DFT results

| crystal | space group | system | method | calculated smallest direct gap [eV] | measured |
|---|---|---|---|---|---|
| ordered Sc0.5Al0.5N | P-6m2, No. 187 | - | B3LYP | 3.661 | - |
| ordered CsTa0.5Nb0.5O3 | Pmm2, No. 25 | - | HSE06@PBE | 4.365 | - |
| AlB5Sb6 | Pm | - | r2SCAN+rVV10 | 0.326 | - |
| ordered W0.5Mo0.5SeTe | P-6m2, No. 187 | -2.25% (0001) biaxial strain, out-of-plane dimension fixed | optB88-vdW | 0.281 | - |
| CoSb3 (cobalt triantimonide) | Im-3, No. 204 | - | HSE06 | 0.738 | band gap 0.23 eV (skutterudite) |
| ordered In0.25Ga0.75Te | P3m1, No. 156 | uniaxial strain ∥ [1-100]: +1.5% | HSE06@PBE | 0.653 | - |
| ordered InCl0.5Br0.5 | P4/mmm, No. 123 | - | HSE06@PBE | 1.700 | - |
| WTiNa2O6 | R3, No. 146 | - | LDA+U | 2.227 | - |